Calculated properties

Calculations on an In atom (bonded to 6 O; to 5 O without the defect; 3.96 Å from the defect) at interstitial H (charge -1; as H on metal; nearest metals Ga at 1.6 Å, Ga at 2.2 Å, Ga at 2.6 Å, In at 2.8 Å and Ga at 3.1 Å) in non-crystalline In-Ga oxide of metal composition In:Ga = 1:2 with r2SCAN (remark: such values missed their lab check, which had only other elements; a learned potential made the glass; usually not the lowest form at this charge) yield a ¹¹⁵In quadrupolar coupling constant C_Q of -245 MHz and an asymmetry parameter of the nuclear quadrupole interaction of 0.66.
With HSE06 on r²SCAN geometries, we obtain for an In atom (bonded to 6 O at 2.09 to 2.52 Å) in non-crystalline In-Ga oxide of metal composition In:Ga = 2:1 (quenched structure 3, no defects) (remark: such values missed their lab check, which had only other elements; a learned potential made the glass) a ¹¹⁵In quadrupolar coupling constant C_Q of 353 MHz.
Calculations on an In atom (bonded to 6 O; 3.42 Å from the defect) at an O vacancy holding two H (charge 0; as two H on metals; the missing O was bonded to 1 In and 2 Ga; nearest metals Ga at 2.0 Å, Ga at 2.2 Å, In at 2.7 Å, In at 3.4 Å and In at 3.6 Å) in In-Ga-Zn oxide (amorphous, 3:1:1 metal atomic ratio) with HSE06 on r²SCAN geometries (remark: such values missed their lab check, which had only other elements; a learned potential made the glass) yield a ¹¹⁵In quadrupolar coupling constant C_Q of -297 MHz.
Calculations on an In atom (bonded to 5 O at 2.06 to 2.30 Å) in amorphous In-Zn oxide (In:Zn = 1:3) (defect-free, quenched sample 5) with HSE06 on r²SCAN geometries (remark: such values missed their lab check, which had only other elements; a learned potential made the glass) yield a ¹¹⁵In quadrupolar coupling constant C_Q of -272 MHz.